Simulation summary

[r2SCAN] K₂N₂SO₅ (space group #62): E_form = -1.17 eV per atom
[r2SCAN] Hf₂LaBa₃O₉ (space group #164): E_form = -3.33 eV per atom
[r2SCAN+U] Mn₃Co₅O₁₆ (space group #8): E_form = -1.18 eV per atom
[r2SCAN+rVV10] PaTlK₂Se₄ (space group #10): E_form = -1.37 eV per atom
[r2SCAN+rVV10] Mo₃Te₄S₂ (space group #156): E_form = -0.45 eV per atom
[r2SCAN] La2OS2 (space group Pnma): E_form = -2.99 eV per atom
[r2SCAN] Zn₃Sm (space group #62): E_form = -0.40 eV per atom
[r2SCAN] WMoRh2 (space group I4/mmm): E_form = -0.17 eV per atom
[r2SCAN] MnMoTa₄ (space group #123): E_form = -0.10 eV per atom
[r2SCAN] La3Co2Zn9 (space group Immm): E_form = -0.24 eV per atom
[r2SCAN+U] CoThF6 (space group R-3): E_form = -3.57 eV per atom
[r2SCAN] Hf2ZnN (space group R-3m): E_form = -1.05 eV per atom
[r2SCAN] NiCuIO₆ (space group #102): E_form = -0.59 eV per atom
[r2SCAN] Ba6MgIn (space group I4/mmm): E_form = -0.18 eV per atom
[r2SCAN] Fe₂CaSi₂B (space group #123): E_form = -0.30 eV per atom
[r2SCAN] InPdY (space group #62): E_form = -0.87 eV per atom
[r2SCAN+rVV10] PuFr₂Br₆ (space group #225): E_form = -1.86 eV per atom
[r2SCAN+rVV10] indium selenide bromide (InSeBr) (space group #14): E_form = -0.85 eV per atom
[r2SCAN] NiIr2 (space group I4/mmm): E_form = 0.04 eV per atom
[r2SCAN] CuPtScY (space group #38): E_form = -0.78 eV per atom
[r2SCAN+rVV10] La4BiTe3 (space group R-3m): E_form = -1.72 eV per atom
[r2SCAN+U+rVV10] MoKCl₆ (space group #8): E_form = -1.25 eV per atom
[r2SCAN] GaCaO₂Br (space group #12): E_form = -2.42 eV per atom
[r2SCAN] CuSrSi (space group #187): E_form = -0.38 eV per atom